First-principles data

Cr4AuGaC2 (P-6m2), B substituting for C, 1 in 8 by r2SCAN+rVV10 (remark: doubtful) → spin polarization P close to the Fermi level 28.96 %, total spin magnetic moment of the cell 10.6 μ_B, largest local magnetic moment (spin contribution) 2.065 μ_B
Pd3Cu, (0001) film, about 9 Å thick, with Mn for the outermost Cu by PBEsol → spin polarization P close to the Fermi level -3.85 %, largest local magnetic moment (spin contribution) 4.110 μ_B
MnNb3Se6 (P6322), antimony substituting for niobium (site 2 of 2), 1/12 substitution by HSE06 (remark: doubtful: the average over energy may be far from the value at the Fermi level itself, and can even change the other way) → spin polarization P close to the Fermi level 36.98 %
MnPt2Ni9, (0001) film, about 12 Å thick ({111} on the underlying cubic axes), with Pd for the outermost Ni by PBEsol → spin polarization P close to the Fermi level -49.83 %, largest local magnetic moment (spin contribution) 3.603 μ_B